Calculated properties

When a (001) film of TiCu (about 12 Å thick, with Ni for the outermost Ti) is calculated with r2SCAN meta-GGA, the work function is 4.55 eV.
We ran PBE+D3 on a Ge-for-Ga substitution in orthorhombic GaIn2P3 [Imm2] (1 out of 5) and found that its calculated widest gap near the Fermi level is 0.574 eV and its calculated gap between filled and empty levels is 0.000 eV.
We ran EAM (force field) on TaWCo4 [P-6m2] and found that its shear modulus (Hill average) is 68.90 GPa, its Young's modulus (Hill average) is 186.1 GPa, its elastic constant C11 is 313.0 GPa, its elastic constant C12 is 158.3 GPa, its elastic constant C13 is 150.7 GPa and its elastic constant C33 is 319.0 GPa.
We ran SevenNet-l3i5+D3(BJ) (machine-learned potential) on a neutral vacancy on the Mg sublattice in trigonal ordered Mg0.5Cd0.5S [P3m1] (supercell size: 36 atoms, reference: pure elements) and found that its defect formation energy is 4.82 eV.
We ran vdW-DF on a neutral vacancy on the O sublattice (4-fold site) in hexagonal InMnO3 [P63/mmc] (simulation box of 30 atoms) (remark: not the ground state) and found that its density of states within about 0.4 eV of the Fermi level is 0.176 states/eV per atom, its spin polarisation near the Fermi level is 25.53 %, its net spin moment of the cell is 23.35 μB and its largest spin moment on one atom is 3.906 μB.
When As substituting for Se (next to 3 Ti) in ZrTiS2Se2 [P3m1] (25% As) is calculated with PBE+D3(BJ), the lattice constant a is 3.543 Å, the lattice constant c is 11.44 Å, the mean distance from the doped site to its 3 nearest neighbours is 2.638 Å and the change in volume per atom is -2.327 %.
We ran DFT-LDA on wurtzite MgO [P63mc] (remark: doubtful: it includes the strain energy of another functional's geometry) and found that its energy of formation is -2.95 eV/atom. In the lab, MgO (cubic, Fm-3m) shows a formation enthalpy of -601 kJ/mol.
When a P-for-Te substitution in trigonal Cd3SSeTe [P3m1] (1 out of 4) is calculated with DFT (PBEsol) (remark: doubtful: the moment doesn't fit the electron count, so bands are partly filled on this k-mesh), the calculated gap between filled and empty levels is 0.000 eV.
We ran DFT (PBEsol) on tetragonal Ag3Br2I (110) [I4/mmm] (5.8 Å thick film) and found that its surface energy is 0.14 J/m2.
When monoclinic AsIn3PSb [Cm] is calculated with r2SCAN meta-GGA, the lattice constant a is 19.03 Å, the lattice constant b is 4.374 Å, the lattice constant c is 8.766 Å, the density is 5.351 g/cm³, the mean distance to the nearest neighbour is 2.630 Å and the β of the conventional cell is 103.3 °.
When monoclinic ordered Hf0.75Zr0.25Ge0.5Si1.5 [C2] is calculated with DFT (PBEsol), the density of states within about 0.4 eV of the Fermi level is 0.314 states/eV per atom and the energy of mixing from Hf2GeSi3 and Zr2GeSi3 in the C2 structure is -0.222 meV/atom.
When ZrCoBi [F-43m] is calculated with DFT (PBEsol), the calculated smallest direct gap is 1.726 eV.
We ran vdW-DF-C09 on rhombohedral CHfTi (11-20) [R3m] (6.3 Å thick film) and found that its calculated band gap is 0.00 eV.
When the (11-20) surface of PdSe [P63/mmc] (7.6 Å film) is calculated with r2SCAN meta-GGA (remark: doubtful: it includes the strain energy of another functional's geometry), the surface energy is 0.57 J/m2.
We ran DFT (PBEsol) on monoclinic InO3Sc (001) [C2/m] (19.7 Å thick film) and found that its ionization energy is 6.46 eV.
When Ge2Si [Cmcm] is calculated with PET-OMat-S (machine-learned potential), the energy of formation is 0.02 eV/atom.
When a neutral vacancy on the In sublattice (site 1 of 2) in trigonal ordered In0.5Ga0.5P [P3m1] (simulation box of 32 atoms) is calculated with HSE06+D3(BJ) (remark: doubtful), the net spin moment of the cell is 0.000 μB and the largest spin moment on one atom is 0.000 μB.
We ran DFT (PBEsol) on hexagonal N6NbTa5 [P-62m] and found that its bulk modulus is 329 GPa.
We ran DFT (PBEsol) on the (11-20) surface of TiSiC2 [P3m1] (9.7 Å film) and found that its ionization energy is 4.31 eV.
We ran DFT (PBEsol) on rhombohedral CSi3 [R3m] and found that its volume is 14.2 Å³/atom.
When wurtzite AlAs [P63mc] is calculated with DFT (PBEsol), the lattice constant a is 4.008 Å, the lattice constant c is 6.587 Å, the density is 3.692 g/cm³, the mean distance to the nearest neighbour is 2.457 Å and the mean distance from Al to its 4 nearest neighbours is 2.460 Å. In experiments on AlAs (zincblende, F-43m), the density is 3.76 g/cm³ (calculated from lattice parameter).
When MgHfO3 [R-3] is calculated with MACE-MPA-0 (machine-learned potential), the bulk modulus is 143 GPa.
When monoclinic ordered Hg0.4Mg0.5Zn0.1S0.4Te0.6 [Pm] is calculated with DFT (PBEsol), the volume is 29.2 Å³/atom.
We ran GFN1-xTB (tight binding) on cubic ordered In0.75Ga0.25N [P-43m] and found that its highest zone-centre vibration of the computed cell is 442.7 cm⁻¹ and its energy of mixing from GaN and InN in the F-43m structure is -39.75 meV/atom.